DFT results

Calculations on the (001) facet of Ti4N5 (I4/m, no. 87) with DFT-r2SCAN (remark: on (001), with the saddle 0.51 eV below the gas) yield a barrier to splitting gaseous H2O in r2SCAN of 0.00 eV.